Calculated properties

Crystal & Space group & System & Functional & Remark & Result \\
\hline
TiFePt2 & No. 123 & neutral Fe-on-Ti antisite defect (Fe_Ti), 32-atom cell & r2SCAN-L & doubtful & density of states within about 0.4 eV of the Fermi energy 0.509 states/eV per atom; degree of spin polarisation around EF -67.21 %; net μ_spin per cell 20.72 μB; largest local magnetic moment (spin contribution) 3.126 μB \\
NbPt3 & No. 139 & Pd substituting for Pt (Pd_Pt) (site 1 of 2), 6.67% Pd & r²SCAN & - & density of states within about 0.4 eV of the Fermi energy 0.498 states/eV per atom \\
WSi5C6 & No. 25 & - & GGA-PBEsol & - & density of states within about 0.4 eV of the Fermi energy 0.217 states/eV per atom \\
Sc4SnSe2S & No. 74 & - & r²SCAN & - & density of states within about 0.4 eV of the Fermi energy 0.444 states/eV per atom; mixing energy relative to Sc4SnSe3 and Sc4SnS3 in the Cmmm structure 18.71 meV per atom \\